Computed values

Task: estimate the rev-vdW-DF2 with HSE06 band edges result for interstitial Ni in Cu2O (Pn-3m) (with the pure elements as reservoirs) (remark: a lower state may be missing; not checked against measurements).
Answer: formation energy with the Fermi level at midgap 2.12 eV and most stable charge state with the Fermi level at midgap 0.00 e

Q: What does RPBE//rev-vdW-DF2 give for RuO₃(OH)* → RuO₄* + H* on Ru(10-15)?
A: The transition-state energy relative to the adsorbed reactant is 1.08 eV.

Q: What does ωB97M-V/SMD//B3LYP-D4 give for the intermediate in the aqueous cleavage of the Si-O bond of Si(C3H7)(OH)2-OSiH3 (a cluster model of a low-k film or a silane's monolayer) by acid hydrolysis with H3O⁺ (3 further explicit waters, etchant at 1 mol/L, associative path; at this point: adduct)?
A: The WBI(Si–O_leaving) is 0.44, the intrinsic atomic orbital (IAO) charge on the Si center is 1.79 e and the IAO partial charge of the leaving oxygen atom is -0.85 e.

Task: estimate the harmonic transition-state theory on optB88-vdW//rev-vdW-DF2 result for the reaction SiH4* + Br* → SiH3* + HBr* on Si-terminated ZrSi2(021) (axes c < a < b) (remark: the same calculation in rev-vdW-DF2 missed its lab check on barriers; a lower path, on which other bonds change too, may exist).
Answer: base-10 logarithm of the per-site forward rate constant in s⁻¹ at 200 °C and unit coverages -5.7, base-10 logarithm of the per-site forward rate constant in s⁻¹ at 300 °C and unit coverages -2.4, base-10 logarithm of the per-site forward rate constant in s⁻¹ at 400 °C and unit coverages -0.1 and base-10 logarithm of the per-site reverse rate constant in s⁻¹ at 300 °C and unit coverages 4.1

Task: estimate the r²SCAN result for Ni diffusion along the Σ9 (221)[1-10] STGB in fcc Ag (remark: this method missed its lab check).
Answer: Em(Ni_i) along [1-10], interstitial or interstitialcy 0.53 eV and Em(Ni_i) along [11-4], interstitial or interstitialcy 0.93 eV

Task: estimate the LDA result for a SrTiO₃/BaTiO₃ superlattice (perovskite structure, (111) orientation) (2 and 2 cation planes in turn, stress-free, space group Cm, pseudocubic axes a ≤ b ≤ c, single domain at 0 K and fixed strain) (remark: the same calculation in r2SCAN+rVV10 missed its lab check; seems to include a switch that may be irreversible; the cell is polar, so this may be a frozen ferroelectric's response; omits the quantum motion that keeps real SrTiO3 non-polar).
Answer: dielectric constant κ normal to the layers, averaged over the field range ±1 MV/cm 324, polarization induced by 1 MV/cm (normal to the layers, in the stiffer sense) 23.70 μC/cm², energy density stored at 1 MV/cm (normal to the layers, in the stiffer sense) 6.15 J/cm³, polarization induced by 1 MV/cm (normal to the layers, in the softer sense) 33.45 μC/cm² and energy density stored at 1 MV/cm (normal to the layers, in the softer sense) 5.94 J/cm³

Q: What does PBEsol ΔSCF on r2SCAN+rVV10 geometries give for a C atom (in C8H13Pt; bonded to 3 H and C) of the adsorbed product of the step Pt(MeCp)Me3 → Pt(MeCp)Me2* + Me* on clean (111) surface of iridium (areal coverage of 0.98 per square nanometer) (remark: not checked against measurements; the product may have lower forms)?
A: The core-level C 1s binding-energy shift (relative to C bonded to 3 H and C in gaseous Pt(MeCp)Me3, after adding the adsorbate-free surface's work function) is -0.82 eV.

Q: What does detailed balance with unit sticking on r2SCAN+rVV10//rev-vdW-DF2 give for CH3CH2CH3 adsorbed on Al/Ni-terminated NiAl(110) (remark: the same calculation in rev-vdW-DF2 missed its lab check on binding energies)?
A: The log10(kd/s⁻¹) for desorption at 200 °C is 12.2, the log10(kd/s⁻¹) for desorption at 300 °C is 12.6 and the log10(kd/s⁻¹) for desorption at 400 °C is 12.8.

Task: estimate the HSE06 result for Li₂PtIn (No. 216) (remark: not checked against measurements).
Answer: total Fermi surface area, summed over both spins 32.8 Å⁻², average carrier speed at the Fermi level 11.2 ×10⁵ m/s and DOS at EF 0.305 states/(eV atom)

Q: What does scalar-relativistic CCSD(T) give for a neutral Mn atom interacting with a neutral Ga atom in vacuum (lowest-energy electronic solution found, vs. two non-interacting atoms) (remark: not checked against measurements; less sure, as one determinant describes the pair poorly)?
A: The pair potential V(r) at r = 1.2 Å is 40.47 eV.

Task: estimate the r²SCAN result for a Ga atom (bonded to 4 O; 3.82 Å from the defect) at interstitial H (charge -1; as H on metal; nearest metals In at 1.7 Å, In at 3.0 Å, Ga at 3.2 Å, In at 3.3 Å and Zn at 3.6 Å) in InGaZnO₄ in a low-density amorphous state at 4.75 g/cm³ (remark: such values missed their lab check; a learned potential made the glass; usually not the lowest form at this charge).
Answer: C_Q (e²qQ/h) of ⁷¹Ga 14.7 MHz and EFG tensor asymmetry 0.80

Task: estimate the rev-vdW-DF2 result for Ir_4 on the (101) surface of α-cristobalite SiO₂ bearing 4.9 Cl atoms per nm² (best structure from the search, no reaction with the substrate) (remark: the same calculation in r2SCAN+rVV10 missed its lab check; a much lower form may have been missed; rests on an intact structure that is metastable against reacting with the surface; a cluster reacted with the surface in this method; the flat form may be barely stable, or a saddle; the heaped form may be barely stable, or a saddle).
Answer: Eb/n relative to isolated adatoms (positive = attractive) 2.28 eV, reaction energy for cluster(N) → cluster(N−1) + isolated adatom, all adsorbed 3.83 eV, excess energy per atom relative to the bulk metal 3.66 eV and Eb = (E_slab + n E_atom − E_cluster/slab)/n 4.05 eV

Q: What does LDA give for wurtzite ZnO alloyed with Mg at 16.7% of the cation sites ((0001) epitaxial film, biaxial strain of 0%, alloy modelled by one Zn₄₀Mg₈O₄₈ SQS, spatially uniform P reversal passing through hexagonal BN-like layers)?
A: The Ps = ΔP/2 along the c axis is 86.6 μC/cm².

Task: estimate the GGA-PBEsol result for charge-compensated Y-doped tetragonal HfO₂ (P42/nmc) with Y on 6.25% of cation sites and vacancies on 1.56% of O sites (epitaxial constraint: polar phase (111), biaxial strain 0%, orientation of lowest energy for this phase, 1 SQS, Hf₃₀Y₂O₆₃) (remark: not checked against measurements; the tetragonal cell is distorted, and is tetragonal only on average).
Answer: shortest pseudocubic lattice parameter 5.069 angstrom, intermediate-length cell edge in the pseudocubic setting 5.075 angstrom and longest pseudocubic lattice constant 5.161 angstrom

Task: estimate the r2SCAN+rVV10 result for P42/nmc-phase ZrO₂ with 12.5% Y and 6.25% Ce cation substitution, compensated by vacancies on 3.12% of the O sites (0 GPa, Zr₂₆Y₄Ce₂O₆₂ quasirandom supercell, single configuration) (remark: the tetragonal cell is distorted, and is tetragonal only on average).
Answer: mean Born effective charge on Y atoms 3.99 e, mean Born effective charge on Zr atoms 5.41 e, mean Born effective charge on Ce atoms 5.28 e and mean Born effective charge on O atoms -2.70 e

Q: What does ωB97M-V//ωB97X-D3(BJ) give for gaseous SeO2(OH)⁺ (cation of: hydroxodioxoselenium)?
A: The spin degeneracy of the electronic ground state is 1.

Task: estimate the PW6B95-D3(BJ)//ωB97X-D3(BJ) result for the reactant adduct of the vapor-phase abstraction step IrH(CO)₄ + H → Ir(CO)₄ + H₂ (S = 1/2) (remark: not checked against measurements; strong spin-orbit coupling is left out).
Answer: ΔH(298 K) relative to separated reactants 0.1 kJ mol⁻¹

Task: estimate the transition-state theory on optB88-vdW//r2SCAN+rVV10 (no better than guessing on published processes) result for the initial uptake of MoCl5 after the inhibitor butylphosphonic acid (100 Pa; a layer with a one-molecule gap in each cell wherever it stays) on amorphous WO3 with 4.1 OH per nm² (a model of tungsten's native oxide) versus amorphous SiO2 with 4.1 OH per nm² (precursor at 10 Pa) (remark: r2SCAN+rVV10 missed its lab check on sticking probabilities; first steps on ideal surfaces, not a film's selectivity; one patch of a glass that a learned potential made; the limits are for a further step that takes 1 s or no time; the slab has a lower form; this approach missed its lab check on selectivity; uptake on oxidised W is rough).
Answer: lower limit of the base-10 logarithm of the rate of uptake on oxidised W relative to that on SiO₂ at 400 °C -1.2, lower limit of the base-10 logarithm of the rate of uptake on oxidised W relative to that on SiO₂ at 550 °C -1.8, upper limit of the base-10 logarithm of the uptake rate on oxidised tungsten relative to SiO₂ at 400 °C 0.0 and upper limit of the base-10 logarithm of the uptake rate on oxidised tungsten relative to SiO₂ at 550 °C 0.0

Task: estimate the HSE06 on r2SCAN geometries result for an In atom (bonded to 6 O; 2.66 Å from the defect) at an O vacancy holding one H (charge -1; as H on metal; the missing O was bonded to 2 In and 2 Zn; nearest metals Zn at 1.8 Å, In at 2.0 Å, Zn at 2.3 Å, In at 2.7 Å and In at 3.7 Å) in amorphous indium gallium zinc oxide with an atomic ratio of In:Ga:Zn = 5:1:6 (remark: such values missed their lab check, which had only other elements; a learned potential made the glass; it may ionize in a larger cell; metals trap two of the electrons, and in HSE06 such forms are almost never as stable as charge +1).
Answer: C_Q(¹¹⁵In) 237 MHz

Task: estimate the transition-state theory on HSE06-D3(BJ)//r2SCAN+rVV10 result for the reaction Hf(NMe2)4 → Hf(NMe2)3* + NMe2* (with further changes of bonds; Hf(NMe2)4 = tetrakis(dimethylamido)hafnium) on hydroxylated monoclinic HfO₂(-111) slab with a terminal OH density of 2.3 nm⁻² and a bridging OH density of 2.3 nm⁻² (10 Pa gas pressure, 1.31 nm² cell) (remark: r2SCAN+rVV10 missed its lab check on sticking probabilities; other bonds change too; with estimated vibrations).
Answer: log10 of the net rate per site in s⁻¹ at 150 °C, ignoring competing reactions 3.3, log10 of the net rate per site in s⁻¹ at 250 °C, ignoring competing reactions 4.1, log10 of the net rate per site in s⁻¹ at 350 °C, ignoring competing reactions 4.0 and log10 of the net rate per site in s⁻¹ at 450 °C, ignoring competing reactions 4.0

Task: estimate the HSE06-D3//r2SCAN+rVV10 result for BF₃ adsorbed on the hydroxylated (10-10) surface of wurtzite ZnO carrying 3.0 terminal OH, 3.0 bridging OH and 3.0 H₂O per nm² (molecularly adsorbed at 0.75 per nm²) (remark: not checked against measurements).
Answer: adsorbate binding energy Eb (more negative = stronger binding) -1.53 eV

Q: What does B2GP-PLYP-D3(BJ)//ωB97X-D3(BJ) give for the gas-phase dissociative ionization e⁻ + NiH(acac) → Ni(acac) + H⁺ + 2 e⁻ (acac: acetylacetonato) (remark: not checked against measurements)?
A: The minimum energy thermochemically required for the reaction at 0 K is 15.37 eV.

Task: estimate the CCSD(T)//ωB97X-D3(BJ) result for the gas-phase dissociative electron attachment e⁻ + CuMe → Cu⁻ + CH3 (remark: not checked against measurements).
Answer: minimum energy thermochemically required for the reaction at 0 K 1.25 eV

Q: What does optB88-vdW//rev-vdW-DF2 give for CH₃NH₂_ads on molybdenum (321) (remark: the same calculation in rev-vdW-DF2 missed its lab check)?
A: The adsorption energy ΔE_ads (exothermic negative) is -1.39 eV and the reaction energy to form it from the gases CH₄, NH₃ and H₂ is -0.36 eV.